amorphous aluminum silicon oxynitride (Si/(Al+Si) = 0.49, N/(N+O) = 0.26) by r2SCAN+rVV10 (remark: a learned potential made the glass) => mass per unit volume 2.835 g/cm³, Young's modulus 139 GPa, average number of nearest neighbors per cation 4.19, average distance between bonded atoms 1.752 Å, formation energy -2.52 eV/atom
a-Ta₀.₃₆Al₀.₃₅La₀.₂₉O₁.₈₆ by a learned potential => density (d) 6.092 g/cm³, number of atoms per unit volume 72.55 atoms/nm³, coordination number averaged over all cations 5.846